First-principles data

Ag2CdGeS4 in Pc | a search for surface states (r2SCAN) | calculated band gap narrowing due to unoccupied surface states 0.00 eV | calculated extent of occupied surface states into the band gap 0.10 eV | calculated total extent of surface states into the band gap 0.10 eV
Y2I3 (yttrium iodide) in C2/m, (0 0 1) surface | r2SCAN+rVV10 | CBM depth below vacuum (semi-local functional) 4.00 eV | E_vac − E_VBM (semilocal DFT) 4.58 eV
Mg2SeS in P-4m2, start: r²SCAN | GW (G₀W₀@r2SCAN) | calculated electronic band gap 4.88 eV
GdIS in Pmmn | HSE06 | calculated minimum direct band gap 3.58 eV
Ag16Ge7Hg8RuS32 in P1 | r²SCAN | net magnetic moment μ 0.00 μB/atom
B2C2Y in P4/mbm | r²SCAN | E_f -0.54 eV atom⁻¹
YSe2 (yttrium selenide) in Immm | r2SCAN+rVV10 | net magnetic moment μ 0.00 μB/atom
SbSi2Ti5 in I4/mcm, Al in an interstitial position | r²SCAN | Al binding energy (one added atom) -2.43 eV | voltage for inserting one aluminum atom -0.81 V | relaxation volume Ω_rel of an interstitial aluminum atom 17.9 Å^3 | change in total cell magnetisation on addition of one aluminum atom 0.17 Bohr magnetons
WCo3 in P-6m2, (0001) surface | r²SCAN | non-dissociative H2O adsorption energy with the r2SCAN functional -0.49 eV
Ti7TaN8 in Fm-3m, (100) surface | r²SCAN (remark: on the Ti3TaN4 side of (100), O next to Ta, H to N) | r2SCAN dissociative adsorption energy of H2O (adjacent fragments) -0.90 eV
Ag2CdSe4Si in I-42m | r2SCAN+rVV10 | elastic shear modulus 13 GPa | E-modulus 36 GPa
CuZn2GaS4 (copper zinc gallium sulfide) in I-42m | HSE06 | calculated minimum direct band gap 2.58 eV | calculated density 4.18 g/cm³ | energy relative to the most stable decomposition products 2 meV per atom
Fe-Rh-Al compound FeRh5Al4 in P4/mmm | r²SCAN | calculated density 8.51 g/cm³ | energy relative to the most stable decomposition products 10 meV per atom | crystal binding energy relative to isolated atoms 5.61 eV atom⁻¹ | total density of states (TDOS) at E_F 0.27 per eV per atom
Sr6SnO8 (strontium tin oxide) in Fm-3m | r²SCAN | elastic shear modulus 55 GPa | E-modulus 139 GPa
ErCoGe (erbium cobalt germanide) in Pnma | r²SCAN | bulk modulus B 101 GPa
CaZrNi2As2 (calcium zirconium nickel arsenide) in P-3m1 | r²SCAN | volume 17.5 A^3/atom